intermetallic LuVCo$_{4}$ (No. 216) / DFT-PBEsol (remark: doubtful) / net magnetic moment 0.26 μB per atom
intermetallic VCrPt$_{2}$ (No. 123), 4:4 superlattice / PBEsol+DMFT / largest lasting moment of a d shell in the paramagnet 2.063 μB / largest instantaneous moment of a d shell 2.834 μB